Simulation summary

CrPt5P (space group P4/mmm), Co substituting for Cr, 1 in 4 by r2SCAN -> substitutional energy 0.80 eV